When one CH4 molecule in organosilicate glass (SiCOH) with one methyl group to each Si (modelled as Si22C22O33H66) (at one cell's lowest site, centred 2.64 Å from the nearest atom of the undisturbed glass, closest contact H to H 2.31 Å, at rest) is calculated with r2SCAN+rVV10 (remark: the glass is a bond-switching model), the highest harmonic vibrational wavenumber of the guest in the rigid glass is 3140 1/cm, the 2nd highest harmonic eigenfrequency of the guest with the glass immobilised is 3130 1/cm, the harmonic wavenumber ν̃ of the 3rd highest guest mode in a rigid glass matrix is 3120 1/cm, the rigid-host harmonic frequency ω of guest mode 4 (in descending order of frequency) is 3000 1/cm, the rigid-host harmonic frequency ω of guest mode 5 (in descending order of frequency) is 1550 1/cm and the rigid-host harmonic frequency ω of guest mode 6 (in descending order of frequency) is 1540 1/cm.
We ran r2SCAN+rVV10 on one Kr atom in amorphous SiO2 of ordinary density, built by bond switching (at one cell's bottleneck, in a ring of 7 Si and 7 O atoms, centred 2.27 Å from the nearest atom of the undisturbed glass, closest contact Kr to O 2.65 Å, at the transition state) (remark: the glass is a bond-switching model) and found that its highest harmonic vibrational wavenumber of the guest in the rigid glass is 170 1/cm and its 2nd highest harmonic eigenfrequency of the guest with the glass immobilised is 150 1/cm.
When one HCl molecule in vitreous Si<sub>4</sub>O<sub>5</sub>N<sub>2</sub> (transition state at the bottleneck of one cell, in a ring of 6 Si, 1 N and 5 O atoms, centered 1.93 Å from the nearest atom of the unperturbed glass, shortest contact H–O 2.25 Å) is calculated with r2SCAN+rVV10 (remark: a learned potential made the glass; for the intact gas, which may also react with the glass), the highest harmonic vibrational wavenumber of the guest in the rigid glass is 2900 1/cm, the 2nd highest harmonic eigenfrequency of the guest with the glass immobilised is 430 1/cm, the harmonic wavenumber ν̃ of the 3rd highest guest mode in a rigid glass matrix is 340 1/cm, the rigid-host harmonic frequency ω of guest mode 4 (in descending order of frequency) is 290 1/cm and the rigid-host harmonic frequency ω of guest mode 5 (in descending order of frequency) is 240 1/cm.
We ran r2SCAN+rVV10 on one HF molecule in phosphosilicate glass with one P to eight Si (modelled as Si32P4O74) (at one cell's bottleneck, in a ring of 8 Si, 1 P and 9 O atoms, centred 2.24 Å from the nearest atom of the undisturbed glass, closest contact H to O 1.51 Å, at the transition state) (remark: the glass is a bond-switching model) and found that its highest harmonic vibrational wavenumber of the guest in the rigid glass is 3360 1/cm, its 2nd highest harmonic eigenfrequency of the guest with the glass immobilised is 940 1/cm, its harmonic wavenumber ν̃ of the 3rd highest guest mode in a rigid glass matrix is 620 1/cm, its rigid-host harmonic frequency ω of guest mode 4 (in descending order of frequency) is 290 1/cm and its rigid-host harmonic frequency ω of guest mode 5 (in descending order of frequency) is 220 1/cm.
We ran r2SCAN+rVV10 on one CH4 molecule in amorphous SiO<sub>2</sub> with one OH group per six Si atoms (Si<sub>36</sub>O<sub>75</sub>H<sub>6</sub> model) (lowest-energy interstitial site of one cell, centre 3.34 Å from the nearest pristine host atom, shortest nonbonded contact H···H 2.57 Å, static configuration) (remark: the glass is a bond-switching model) and found that its highest harmonic vibrational wavenumber of the guest in the rigid glass is 3130 1/cm, its 2nd highest harmonic eigenfrequency of the guest with the glass immobilised is 3120 1/cm, its harmonic wavenumber ν̃ of the 3rd highest guest mode in a rigid glass matrix is 3120 1/cm, its rigid-host harmonic frequency ω of guest mode 4 (in descending order of frequency) is 3000 1/cm, its rigid-host harmonic frequency ω of guest mode 5 (in descending order of frequency) is 1540 1/cm and its rigid-host harmonic frequency ω of guest mode 6 (in descending order of frequency) is 1540 1/cm.
When one CH4 molecule in low-k organosilicate glass (SiCOH) with a 1:3 CH3:Si ratio (Si<sub>30</sub>C<sub>10</sub>O<sub>55</sub>H<sub>30</sub> supercell) (TS structure, migration bottleneck in one model cell, d(center–nearest atom) = 1.74 Å in the pristine glass, shortest contact r(H···H) = 2.02 Å) is calculated with r2SCAN+rVV10 (remark: the glass is a bond-switching model), the rigid-host harmonic frequency ω of guest mode 7 (in descending order of frequency) is 1330 1/cm, the rigid-host harmonic frequency ω of guest mode 8 (in descending order of frequency) is 1320 1/cm, the rigid-host harmonic frequency ω of guest mode 9 (in descending order of frequency) is 1310 1/cm, the rigid-host harmonic frequency ω of guest mode 10 (in descending order of frequency) is 280 1/cm, the rigid-host harmonic frequency ω of guest mode 11 (in descending order of frequency) is 220 1/cm and the rigid-host harmonic frequency ω of guest mode 12 (in descending order of frequency) is 190 1/cm.
We ran r2SCAN+rVV10 on one HF molecule in porous carbon-doped oxide (SiCOH) with a methyl-to-silicon ratio of 2:3 (Si<sub>27</sub>C<sub>18</sub>O<sub>45</sub>H<sub>54</sub> supercell) (static, min.-energy site, 1 cell, d(center–nearest atom) = 2.24 Å in pristine glass, min. contact d(H···O) = 1.64 Å) (remark: the glass is a bond-switching model) and found that its highest harmonic vibrational wavenumber of the guest in the rigid glass is 3420 1/cm, its 2nd highest harmonic eigenfrequency of the guest with the glass immobilised is 840 1/cm, its harmonic wavenumber ν̃ of the 3rd highest guest mode in a rigid glass matrix is 710 1/cm, its rigid-host harmonic frequency ω of guest mode 4 (in descending order of frequency) is 190 1/cm, its rigid-host harmonic frequency ω of guest mode 5 (in descending order of frequency) is 90 1/cm and its rigid-host harmonic frequency ω of guest mode 6 (in descending order of frequency) is 50 1/cm.
When one CH4 molecule in organosilicate glass (SiCOH) with CH2 as a quarter of its bridges (modelled as Si32C16O48H32) (at one cell's lowest site, centred 2.5 Å from the nearest atom of the undisturbed glass, closest contact H to H 2.32 Å, at rest) is calculated with r2SCAN+rVV10 (remark: the glass is a bond-switching model), the highest harmonic vibrational wavenumber of the guest in the rigid glass is 3150 1/cm, the 2nd highest harmonic eigenfrequency of the guest with the glass immobilised is 3130 1/cm, the harmonic wavenumber ν̃ of the 3rd highest guest mode in a rigid glass matrix is 3120 1/cm, the rigid-host harmonic frequency ω of guest mode 4 (in descending order of frequency) is 3010 1/cm, the rigid-host harmonic frequency ω of guest mode 5 (in descending order of frequency) is 1540 1/cm and the rigid-host harmonic frequency ω of guest mode 6 (in descending order of frequency) is 1540 1/cm.